Sr2SeI2 in P-3m1; DFT (LDA); harmonic mean of the directional hole effective masses: 0.551 m_0; G_H: 10.57 GPa; Hill Young's modulus E_H: 27.20 GPa; elastic modulus C11: 43.19 GPa; elastic modulus C12: 14.11 GPa
La2Y2TeSe3At4 in Cm; SCAN+rVV10; harmonic mean of the directional hole effective masses: 0.582 m_0; enthalpy of mixing ΔH_mix from the Cm end members La4TeSe3At4 and Y4TeSe3At4: 10.20 meV per atom
InAl3AsPSb2 in Cm; DFT (r2SCAN); harmonic mean of the directional hole effective masses: 0.242 m_0; largest normal-mode wavenumber at the simulation cell's Brillouin-zone center: 376.6 cm⁻¹; enthalpy of mixing ΔH_mix from the Cm end members InAl3As2Sb2 and InAl3P2Sb2: 6.042 meV per atom
Y2SrO4 in No. 63; DFT (LDA) (remark: doubtful); harmonic mean of the directional hole effective masses: 1.388 m_0
Na2Li2SrP2 in R-3m; DFT (LDA); harmonic mean of the directional hole effective masses: 0.414 m_0
Sc4ZnMgO8 in No. 160; DFT (PBEsol) (remark: doubtful: two programs disagree under PBEsol); harmonic mean of the directional hole effective masses: 8.342 m_0
BeCN2 in No. 119; mTASK (remark: doubtful); harmonic mean of the directional hole effective masses: 0.794 m_0
ScTaN2O in Pmc21; HLE17; harmonic mean of the directional hole effective masses: 0.724 m_0
B4P2BiSb in No. 115; MS0; harmonic mean of the directional hole effective masses: 0.246 m_0
Al2SiS in No. 122; MS2; harmonic mean of the directional hole effective masses: 0.651 m_0
Ga4ScN5 in No. 119; DFT (r2SCAN); harmonic mean of the directional hole effective masses: 0.741 m_0
SnCd4S5 in No. 44; DFT (PBEsol); harmonic mean of the directional hole effective masses: 2.644 m_0
Ag3PS2Te2 in No. 5; DFT (PBEsol) (remark: doubtful); harmonic mean of the directional hole effective masses: 0.440 m_0
Ga3PAsSb in No. 44; rSCAN; harmonic mean of the directional hole effective masses: 0.116 m_0
RbLiO2 in P63/mmc; DFT (LDA); harmonic mean of the directional hole effective masses: 1.472 m_0
BeCaAsH in No. 156; DFT (PBEsol); harmonic mean of the directional hole effective masses: 0.374 m_0; G_H: 55.85 GPa; Hill Young's modulus E_H: 131.6 GPa; elastic modulus C11: 173.9 GPa; elastic modulus C12: 40.69 GPa